First-principles data

ωB97X-D3(BJ) predicts that gaseous TeBr2⁺ (doublet, cation of: tellurium dibromide) has a Te-Br distance (center to ligand) of 2.380 Å and a Br-Te-Br angle of 101 degrees.